We ran DFT (r2SCAN) on the polar Pca2₁ phase of ZrO₂ with 6.25 cat.% Ga and compensating vacancies on 1.56% of O sites (+2% biaxial strain relative to the polar phase's (001) plane, lowest-energy orientation for this phase, one Zr₃₀Ga₂O₆₃ SQS cell) (remark: not checked against measurements) and found that its energy relative to the polar o-phase (Pca2_1) film is -10.8 meV per formula unit.
When the reaction O-H* + Mg(EtCp)2 → O-Mg(EtCp)* + EtCpH (first ligand exchange) on α-cristobalite SiO2(101) with 4.9 single silanols per nm² (1.63 nm² cell) is calculated with RPBE//r²SCAN+rVV10 (remark: not checked against measurements), the energy of reaction ΔEr (reactants and products both separated) is 0.15 eV, the reaction energy from separated reactants to separated products at the most favorable site found is -0.56 eV, the reaction energy ΔE from non-interacting reactants to adsorbed products, desorption not included is 0.11 eV and the energy cost of releasing the product molecule from the surface into the gas phase is 0.04 eV.